DFT results

Formula & Case & Functional & Remark & Result \\
\hline
bare Cu(111) following hydrogen adsorption, 18.2 × 10¹⁴ cm⁻² H added & reaction H(g) → H(surface), cell area 0.66 nm² & r2SCAN+rVV10 & this method missed its lab check & mean energy change of the reaction on going from zero to this coverage -2.58 eV \\
partially Br-substituted Si(111):H (one H per top Si atom, 0.9 H nm⁻² exchanged for Br) & reaction H(surface) + HBr(g) → Br(surface) + H2(g), cell area 1.15 nm² & RPBE//r2SCAN+rVV10 & r2SCAN+rVV10 missed its lab check on metals & mean energy change of the reaction on going from zero to this coverage -0.69 eV \\
initially bare Si0.5Ge0.5(100), with buckled dimers (p(2×2)), after adsorbing 3.3 HF per nm² & reaction HF(g) → HF(surface, split or whole), cell area 1.23 nm² & rev-vdW-DF2//r2SCAN+rVV10 & r2SCAN+rVV10 missed its lab check on metals; one random arrangement of the alloy & mean energy change of the reaction on going from zero to this coverage -2.33 eV; mean energy change of the reaction on going from 1.6 nm⁻² to this coverage -2.29 eV \\
bare Al(111) following sulfur adsorption, 3.6 × 10¹⁴ cm⁻² S added & reaction 1/2 S2(g) → S(surface), cell area 0.83 nm² & r2SCAN+rVV10 & this method missed its lab check & mean energy change of the reaction on going from zero to this coverage -2.76 eV; mean energy change of the reaction on going from 1.2 nm⁻² to this coverage -2.76 eV \\
rearranged fluorinated wurtzite ZnO(10-10) with surface F, after 1.5 O/nm² are each replaced by 2 F & reaction O(surface) + F2(g) → 2 F(surface) + 1/2 O2(g), cell area 1.34 nm² & HSE06//r2SCAN+rVV10 & not checked against measurements; a rebuilt layer, which a real surface needn't reach & mean energy change of the reaction on going from zero to this coverage -4.58 eV \\
rearranged form of bare β-Ga2O3(010), after replacing 2.9 O per nm² by S & reaction O(surface) + H2S(g) → S(surface) + H2O(g), 1.37 nm² cell & rev-vdW-DF2//r2SCAN+rVV10 & not checked against measurements & mean energy change of the reaction on going from zero to this coverage -1.20 eV; mean energy change of the reaction on going from 0.7 nm⁻² to this coverage -1.17 eV \\
rearranged form of amorphous SiO2 with F, after replacing 2.8 O per nm² by 2 F each & reaction O(surface) + 2 HF(g) → 2 F(surface) + H2O(g), 1.45 nm² cell & RPBE//r2SCAN+rVV10 & not checked against measurements; one patch of a glass that a learned potential made & mean energy change of the reaction on going from zero to this coverage -0.89 eV; mean energy change of the reaction on going from 2.1 nm⁻² to this coverage -0.52 eV \\
initially bare bixbyite In2O3(111) surface at an adsorbed HBr coverage of 5.1 nm⁻² & reaction HBr(g) → HBr(surface, split or whole), cell area 1.78 nm² & r2SCAN+rVV10 & not checked against measurements; a rebuilt layer, which a real surface needn't reach & mean energy change of the reaction on going from zero to this coverage -2.01 eV; mean energy change of the reaction on going from 3.4 nm⁻² to this coverage -1.41 eV \\
HCl-adsorbed β-Si3N4(10-10) (2.3 molecules/nm², initially bare) & reaction HCl(g) → HCl(surface, split or whole), cell area 1.32 nm² & HSE06//r2SCAN+rVV10 & not checked against measurements; a rebuilt layer, which a real surface needn't reach & mean energy change of the reaction on going from zero to this coverage -4.26 eV; mean energy change of the reaction on going from 1.5 nm⁻² to this coverage -4.35 eV \\
initially bare monoclinic HfO2(-111), after replacing 1.5 O per nm² by 2 Br each & reaction O(surface) + 2 HBr(g) → 2 Br(surface) + H2O(g), 1.31 nm² cell & RPBE//r2SCAN+rVV10 & not checked against measurements & mean energy change of the reaction on going from zero to this coverage -1.19 eV; mean energy change of the reaction on going from 0.8 nm⁻² to this coverage -1.06 eV \\
AlN(10-10) (initially clean) + 1.1 HF(ads) per nm² & reaction HF(g) → HF(surface, split or whole), cell area 0.93 nm² & (RPA+rSE)@PBEsol//r2SCAN+rVV10 & not checked against measurements & mean energy change of the reaction on going from zero to this coverage -3.55 eV \\
initially bare TiN(100) with 1.4 N per nm² removed and 2 O put in place of each & reaction N(surface) + 2 H2O(g) → 2 O(surface) + NH3(g) + 1/2 H2(g), cell area 0.71 nm² & r2SCAN+rVV10 & not checked against measurements; a rebuilt layer, which a real surface needn't reach & mean energy change of the reaction on going from zero to this coverage -1.57 eV \\